Simulation summary

Calculations on gaseous GeF(NH2)2 (name: diamidofluorogermanium) with G0W0@ωB97X-D3(BJ)//ωB97X-D3(BJ) (remark: not checked against measurements) yield a binding energy of occupied level 7 (counted from the highest, with levels of like energy grouped) of 14.5 eV, a binding energy of occupied level 8 (counted from the highest, with levels of like energy grouped) of 14.7 eV, a binding energy of occupied level 9 (counted from the highest, with levels of like energy grouped) of 14.8 eV, a binding energy of occupied level 10 (counted from the highest, with levels of like energy grouped) of 15.1 eV, a binding energy of occupied level 11 (counted from the highest, with levels of like energy grouped) of 16.9 eV and a binding energy of occupied level 12 (counted from the highest, with levels of like energy grouped) of 17.2 eV.
With G0W0@ωB97X-D3(BJ)//ωB97X-D3(BJ), we obtain for gaseous AlCl2 (name: aluminium dichloride) (remark: not checked against measurements) a binding energy of occupied level 7 (counted from the highest, with levels of like energy grouped) of 15.0 eV, a binding energy of occupied level 8 (counted from the highest, with levels of like energy grouped) of 15.4 eV and a binding energy of occupied level 9 (counted from the highest, with levels of like energy grouped) of 25.2 eV.
Calculations on gaseous Hf(SiMe3)Cl3 (name: trichloro(trimethylsilyl)hafnium) with G0W0@ωB97X-D3(BJ)//ωB97X-D3(BJ) (remark: not checked against measurements) yield a binding energy of occupied level 7 (counted from the highest, with levels of like energy grouped) of 13.8 eV, a binding energy of occupied level 8 (counted from the highest, with levels of like energy grouped) of 13.9 eV, a binding energy of occupied level 9 (counted from the highest, with levels of like energy grouped) of 14.5 eV, a binding energy of occupied level 10 (counted from the highest, with levels of like energy grouped) of 15.6 eV, a binding energy of occupied level 11 (counted from the highest, with levels of like energy grouped) of 22.1 eV and a binding energy of occupied level 12 (counted from the highest, with levels of like energy grouped) of 22.9 eV.
With G0W0@ωB97X-D3(BJ)//ωB97X-D3(BJ), we obtain for gaseous MoCl2(NCMe)2 (name: bis(acetonitrile)dichloromolybdenum) (remark: not checked against measurements) a binding energy of occupied level 7 (counted from the highest, with levels of like energy grouped) of 9.8 eV, a binding energy of occupied level 8 (counted from the highest, with levels of like energy grouped) of 10.2 eV, a binding energy of occupied level 9 (counted from the highest, with levels of like energy grouped) of 10.4 eV, a binding energy of occupied level 10 (counted from the highest, with levels of like energy grouped) of 11.0 eV, a binding energy of occupied level 11 (counted from the highest, with levels of like energy grouped) of 11.4 eV and a binding energy of occupied level 12 (counted from the highest, with levels of like energy grouped) of 13.6 eV.
Calculations on gaseous Si(iPr)Cl3 (name: trichloro(isopropyl)silane) with G0W0@ωB97X-D3(BJ)//ωB97X-D3(BJ) yield a binding energy of occupied level 7 (counted from the highest, with levels of like energy grouped) of 13.3 eV, a binding energy of occupied level 8 (counted from the highest, with levels of like energy grouped) of 14.2 eV, a binding energy of occupied level 9 (counted from the highest, with levels of like energy grouped) of 14.6 eV, a binding energy of occupied level 10 (counted from the highest, with levels of like energy grouped) of 15.0 eV, a binding energy of occupied level 11 (counted from the highest, with levels of like energy grouped) of 15.6 eV and a binding energy of occupied level 12 (counted from the highest, with levels of like energy grouped) of 16.1 eV.
With G0W0@ωB97X-D3(BJ)//ωB97X-D3(BJ), we obtain for gaseous Mo(PhEt)2 (name: bis(ethylbenzene)molybdenum) (remark: not checked against measurements) a binding energy of occupied level 7 (counted from the highest, with levels of like energy grouped) of 11.5 eV, a binding energy of occupied level 8 (counted from the highest, with levels of like energy grouped) of 11.6 eV, a binding energy of occupied level 9 (counted from the highest, with levels of like energy grouped) of 11.9 eV, a binding energy of occupied level 10 (counted from the highest, with levels of like energy grouped) of 12.4 eV, a binding energy of occupied level 11 (counted from the highest, with levels of like energy grouped) of 12.9 eV and a binding energy of occupied level 12 (counted from the highest, with levels of like energy grouped) of 13.4 eV.
Calculations on gaseous PtI4 (name: platinum tetraiodide) with G0W0@ωB97X-D3(BJ)//ωB97X-D3(BJ) (remark: not checked against measurements) yield a binding energy of occupied level 7 (counted from the highest, with levels of like energy grouped) of 9.6 eV, a binding energy of occupied level 8 (counted from the highest, with levels of like energy grouped) of 9.6 eV, a binding energy of occupied level 9 (counted from the highest, with levels of like energy grouped) of 10.2 eV, a binding energy of occupied level 10 (counted from the highest, with levels of like energy grouped) of 10.9 eV, a binding energy of occupied level 11 (counted from the highest, with levels of like energy grouped) of 11.2 eV and a binding energy of occupied level 12 (counted from the highest, with levels of like energy grouped) of 11.4 eV.
With G0W0@ωB97X-D3(BJ)//ωB97X-D3(BJ), we obtain for gaseous W(CO)4(py) (name: tetracarbonyl(pyridine)tungsten) (remark: not checked against measurements) a binding energy of occupied level 7 (counted from the highest, with levels of like energy grouped) of 13.0 eV, a binding energy of occupied level 8 (counted from the highest, with levels of like energy grouped) of 13.5 eV, a binding energy of occupied level 9 (counted from the highest, with levels of like energy grouped) of 13.9 eV, a binding energy of occupied level 10 (counted from the highest, with levels of like energy grouped) of 14.2 eV, a binding energy of occupied level 11 (counted from the highest, with levels of like energy grouped) of 14.3 eV and a binding energy of occupied level 12 (counted from the highest, with levels of like energy grouped) of 14.9 eV.
Calculations on gaseous MoCl3(OEt) (name: trichloro(ethoxo)molybdenum) with G0W0@ωB97X-D3(BJ)//ωB97X-D3(BJ) (remark: not checked against measurements) yield a binding energy of occupied level 7 (counted from the highest, with levels of like energy grouped) of 12.3 eV, a binding energy of occupied level 8 (counted from the highest, with levels of like energy grouped) of 12.4 eV, a binding energy of occupied level 9 (counted from the highest, with levels of like energy grouped) of 12.7 eV, a binding energy of occupied level 10 (counted from the highest, with levels of like energy grouped) of 12.7 eV, a binding energy of occupied level 11 (counted from the highest, with levels of like energy grouped) of 12.8 eV and a binding energy of occupied level 12 (counted from the highest, with levels of like energy grouped) of 13.3 eV.
Calculations on gaseous ZrEt (name: ethylzirconium) with G0W0@ωB97X-D3(BJ)//ωB97X-D3(BJ) (remark: not checked against measurements; a ground state's spin is unsure) yield a binding energy of occupied level 7 (counted from the highest, with levels of like energy grouped) of 14.5 eV, a binding energy of occupied level 8 (counted from the highest, with levels of like energy grouped) of 15.2 eV, a binding energy of occupied level 9 (counted from the highest, with levels of like energy grouped) of 19.9 eV, a binding energy of occupied level 10 (counted from the highest, with levels of like energy grouped) of 23.8 eV, a binding energy of occupied level 11 (counted from the highest, with levels of like energy grouped) of 36.8 eV and a binding energy of occupied level 12 (counted from the highest, with levels of like energy grouped) of 37.7 eV.
With G0W0@ωB97X-D3(BJ)//ωB97X-D3(BJ), we obtain for gaseous TiF(OH)3 (name: fluorotrihydroxotitanium) (remark: not checked against measurements) a binding energy of occupied level 7 (counted from the highest, with levels of like energy grouped) of 30.8 eV and a binding energy of occupied level 8 (counted from the highest, with levels of like energy grouped) of 35.0 eV.
Calculations on gaseous In(OMe)2 (name: dimethoxoindium) with G0W0@ωB97X-D3(BJ)//ωB97X-D3(BJ) (remark: not checked against measurements) yield a binding energy of occupied level 7 (counted from the highest, with levels of like energy grouped) of 13.9 eV, a binding energy of occupied level 8 (counted from the highest, with levels of like energy grouped) of 14.7 eV, a binding energy of occupied level 9 (counted from the highest, with levels of like energy grouped) of 15.1 eV, a binding energy of occupied level 10 (counted from the highest, with levels of like energy grouped) of 15.3 eV, a binding energy of occupied level 11 (counted from the highest, with levels of like energy grouped) of 15.7 eV and a binding energy of occupied level 12 (counted from the highest, with levels of like energy grouped) of 21.4 eV.